Compound & Symmetry & Functional & Remark & Result \\
\hline
Zn$_{2}$Pt$_{3}$O$_{8}$ & C2/m & r²SCAN & has imaginary modes & phonon ω$_{min}$ (imaginary modes negative) -11 cm⁻¹; maximum phonon wavenumber 699 cm⁻¹; zone-center wavenumber ν$_{LO}$ of the highest longitudinal mode 699 cm⁻¹ \\
Ag$_{3}$BiS$_{3}$ & R3c & r²SCAN & has imaginary modes & phonon ω$_{min}$ (imaginary modes negative) -9 cm⁻¹; maximum phonon wavenumber 312 cm⁻¹ \\